With r²SCAN, we obtain for Zr5Ir (space group C2/m, monoclinic) a field gradient Vzz (Ir) of -13.2 ×10²¹ V/m², a field gradient's asymmetry (Ir) of 0.43, a quadrupole coupling size (Ir) of 259 MHz and a highest NQR line (Ir) of 134 MHz.
With r²SCAN, we obtain for LaMg2Au2Ge2 (space group R-3m) a field gradient Vzz (Ge) of -0.57 ×10²¹ V/m², a quadrupole coupling size (Ge) of 2.69 MHz and a highest NQR line (Ge) of 0.449 MHz.
Calculations on LaY2Al (space group P4/mmm, tetragonal) with r²SCAN yield a field gradient Vzz (La) of -3.98 ×10²¹ V/m², a field gradient's asymmetry (La) of 0.00, a quadrupole coupling size (La) of 19.8 MHz, a highest NQR line (La) of 4.25 MHz, a field gradient Vzz (Y) of 1.45 ×10²¹ V/m² and a field gradient's asymmetry (Y) of 0.00.
With r²SCAN, we obtain for ScRhPtCu (space group Pmmm, orthorhombic) a field gradient Vzz (Pt) of -15.9 ×10²¹ V/m² and a field gradient's asymmetry (Pt) of 0.73.
Calculations on Y2RuPt (space group P4/mmm) with r²SCAN yield a field gradient Vzz (Pt) of -17.0 ×10²¹ V/m² and a field gradient's asymmetry (Pt) of 0.00.
With r²SCAN, we obtain for Ba4InIrO8 (space group Cmmm, orthorhombic) a field gradient Vzz (Ir) of 25.4 ×10²¹ V/m² and a field gradient's asymmetry (Ir) of 0.01.
With r²SCAN, we obtain for NiIrGa (space group C2/m, monoclinic) a field gradient Vzz (Ir) of 14.0 ×10²¹ V/m², a field gradient's asymmetry (Ir) of 0.26, a quadrupole coupling size (Ir) of 277 MHz and a highest NQR line (Ir) of 140 MHz.
Calculations on PuIr3B2 (space group P6/mmm, hexagonal) with r²SCAN yield a field gradient Vzz (Ir) of -4.27 ×10²¹ V/m², a field gradient's asymmetry (Ir) of 0.70, a quadrupole coupling size (Ir) of 84.2 MHz, a highest NQR line (Ir) of 45.5 MHz and a field gradient Vzz (B) of 0.21 ×10²¹ V/m².
Calculations on Sc2AuAl2 (space group P4/mbm, tetragonal) with r²SCAN yield a field gradient Vzz (Au) of 7.09 ×10²¹ V/m² and a field gradient's asymmetry (Au) of 0.00.
Calculations on ScZrPt2Zn2 (space group P-3m1, trigonal) with r²SCAN yield a field gradient Vzz (Pt) of 40.6 ×10²¹ V/m² and a field gradient's asymmetry (Pt) of 0.00.
Calculations on HfZrPtCu (space group Amm2) with r²SCAN yield a field gradient Vzz (Hf) of 4.83 ×10²¹ V/m², a field gradient's asymmetry (Hf) of 0.75, a quadrupole coupling size (Hf) of 393 MHz and a highest NQR line (Hf) of 79.2 MHz.
Calculations on Sr3Pd7Pt2 (space group R-3m, rhombohedral) with r²SCAN yield a field gradient Vzz (Pt) of -6.74 ×10²¹ V/m² and a field gradient's asymmetry (Pt) of 0.00.
With r²SCAN, we obtain for CaY2Zn (space group P4/mmm, tetragonal) a field gradient Vzz (Ca) of -1.74 ×10²¹ V/m², a field gradient's asymmetry (Ca) of 0.00, a quadrupole coupling size (Ca) of 1.72 MHz, a highest NQR line (Ca) of 0.368 MHz, a field gradient Vzz (Y) of 0.28 ×10²¹ V/m² and a field gradient's asymmetry (Y) of 0.00.
Calculations on L10 PdAu with r²SCAN yield a field gradient Vzz (Au) of -0.92 ×10²¹ V/m², a field gradient's asymmetry (Au) of 0.00, a quadrupole coupling size (Au) of 12.2 MHz and a highest NQR line (Au) of 6.09 MHz.
With r²SCAN, we obtain for Sc5Mg2Ni2Au (space group P4/mbm, tetragonal) a field gradient Vzz (Au) of 11.6 ×10²¹ V/m², a field gradient's asymmetry (Au) of 0.00, a quadrupole coupling size (Au) of 154 MHz and a highest NQR line (Au) of 76.8 MHz.
With r2SCAN+rVV10, we obtain for IrAsBr2 (space group P3m1) a field gradient Vzz (Ir) of -0.40 ×10²¹ V/m², a field gradient's asymmetry (Ir) of 0.00, a quadrupole coupling size (Ir) of 7.84 MHz and a highest NQR line (Ir) of 3.92 MHz.
With r²SCAN, we obtain for LaMnAuGe2 (space group I-4m2) a field gradient Vzz (Au) of 0.23 ×10²¹ V/m², a field gradient's asymmetry (Au) of 0.00, a quadrupole coupling size (Au) of 3.10 MHz and a highest NQR line (Au) of 1.55 MHz.
With r²SCAN, we obtain for CaRuIrP2 (space group I-4m2, tetragonal) a field gradient Vzz (Ru) of -2.43 ×10²¹ V/m².
With r²SCAN, we obtain for Y4Mg3Ir2 (space group P2/m, monoclinic) a field gradient Vzz (Ir) of 23.6 ×10²¹ V/m², a field gradient's asymmetry (Ir) of 0.59, a quadrupole coupling size (Ir) of 467 MHz and a highest NQR line (Ir) of 246 MHz.
With r²SCAN, we obtain for MoNiRhPt (space group I-4m2, tetragonal) a field gradient Vzz (Rh) of 0.51 ×10²¹ V/m², a field gradient Vzz (Pt) of 1.06 ×10²¹ V/m² and a field gradient's asymmetry (Pt) of 0.00.
With r2SCAN+rVV10, we obtain for Ir(SO4)2 (space group C2/m, monoclinic) a field gradient Vzz (Ir) of -29.4 ×10²¹ V/m², a field gradient's asymmetry (Ir) of 0.73, a quadrupole coupling size (Ir) of 580 MHz and a highest NQR line (Ir) of 315 MHz.
Calculations on HfAu6Zn6 (space group P6/mmm, hexagonal) with r²SCAN yield a field gradient Vzz (Hf) of 7.09 ×10²¹ V/m², a quadrupole coupling size (Hf) of 578 MHz and a highest NQR line (Hf) of 124 MHz.
Calculations on Ti3Ni2Ir (space group Cmmm, orthorhombic) with r²SCAN yield a field gradient Vzz (Ir) of -11.2 ×10²¹ V/m² and a field gradient's asymmetry (Ir) of 0.70.
With r²SCAN, we obtain for NbNi2Ir (space group P4/mmm) a field gradient Vzz (Ir) of -10.9 ×10²¹ V/m², a field gradient's asymmetry (Ir) of 0.00, a quadrupole coupling size (Ir) of 214 MHz and a highest NQR line (Ir) of 107 MHz.
Calculations on CaLa2Au (space group P4mm, tetragonal) with r²SCAN yield a field gradient Vzz (Ca) of 0.24 ×10²¹ V/m², a field gradient's asymmetry (Ca) of 0.23, a quadrupole coupling size (Ca) of 0.235 MHz, a highest NQR line (Ca) of 0.050 MHz, a field gradient Vzz (Au) of -8.92 ×10²¹ V/m² and a field gradient's asymmetry (Au) of 0.00.
With r²SCAN, we obtain for BaPt4Si4 (space group I4/m) a field gradient Vzz (Pt) of 28.6 ×10²¹ V/m² and a field gradient's asymmetry (Pt) of 0.10.
Calculations on Ca3PtGa3Si2 (space group P-62m, hexagonal) with r²SCAN yield a field gradient Vzz (Pt) of 1.76 ×10²¹ V/m² and a field gradient's asymmetry (Pt) of 0.00.
With r²SCAN, we obtain for La2Pt6ZnB (space group R-3m, rhombohedral) a field gradient Vzz (Pt) of -24.8 ×10²¹ V/m² and a field gradient's asymmetry (Pt) of 0.29.
With r²SCAN, we obtain for CaAu (space group Cmcm, orthorhombic) a field gradient Vzz (Au) of 14.1 ×10²¹ V/m² and a field gradient's asymmetry (Au) of 0.54.
Calculations on Cs2AgHgCl6 (space group I4/mmm, tetragonal) with r2SCAN+rVV10 yield a field gradient Vzz (Hg) of -33.2 ×10²¹ V/m², a field gradient's asymmetry (Hg) of 0.01, a quadrupole coupling size (Hg) of 311 MHz and a highest NQR line (Hg) of 155 MHz.
Calculations on Rh2PtAl (space group Cmmm, orthorhombic) with r²SCAN yield a field gradient Vzz (Pt) of 10.8 ×10²¹ V/m² and a field gradient's asymmetry (Pt) of 0.90.
With r2SCAN+rVV10, we obtain for TlAgHgS2 (space group C2/m, monoclinic) a field gradient Vzz (Hg) of 56.3 ×10²¹ V/m² and a field gradient's asymmetry (Hg) of 0.20.